First-principles data

When Zn2HgO3(010) (Fdd2) (5.1 Å thick) is calculated with optB88-vdW (remark: doubtful: it includes the strain energy of another functional's geometry), the surface energy σ is 1.21 J/m^2.

We ran HSE06 on a (10-10)-oriented film of PdCrP (~11 Å thick) and found that its total magnetic moment per atom is 1.09 μB per atom.

When a neutral vacancy on the aluminum sublattice in AlY2Mg (P4/mmm) (32-atom supercell, elemental reference states) is calculated with r2SCAN+D3(BJ)+SOC, the energy of formation is 2.49 eV.

When ZrAg2Sr2S5 (C2/m) is calculated with LDA (remark: doubtful: the gap is so narrow that the bands may be inverted), the directional harmonic mean hole mass ⟨1/m_h*⟩⁻¹ is 0.476 m₀.

We ran CHGNet 0.3.0 (machine-learned potential) on the (10-11) surface of Ir3Cu2 (R-3m) (6.9 Å film) and found that its surface energy σ is 1.71 J/m^2.

When a neutral nitrogen interstitial defect in Bi3Pd2Ba (R-3m) (periodic cell with 24 atoms) is calculated with r²SCAN, the density of states N(E) averaged over approximately E_F ± 0.4 eV is 0.418 states/eV per atom.

When CuRbO2(100) (Cmcm) (9.7 Å thick) is calculated with vdW-DF3-opt2, the theoretical E_gap is 0.66 eV.

We ran HSE06 on rhenium replacing tungsten in Al5W (P6322) (25% Re substitution) and found that its density of states N(E) averaged over approximately E_F ± 0.4 eV is 0.165 states/eV per atom.

When vanadium replacing silicon (site 2 of 2) in SiO2 (Ibam) (substitution level 1/12) is calculated with HSE06, the substitutional energy is 1.61 eV.

We ran r²SCAN on a neutral vacancy on the molybdenum sublattice in ReMoS2Te2 (Imm2) (periodic cell with 24 atoms) and found that its average outward displacement of the defect's nearest neighbors is -0.079 Å and its maximum atomic displacement in the host lattice is 0.288 Å.

We ran r2SCAN+SOC on Sr substituting for Lu in Lu3TlC (Pm-3m) (1 in 24) and found that its substitutional energy is 1.98 eV.

We ran HSE06 on Cl substituting for S in CsGdS2 (P63/mmc) (1 in 16) and found that its theoretical largest gap near E_F is 2.578 eV and its theoretical ε(lowest unoccupied) − ε(highest occupied) is 0.000 eV.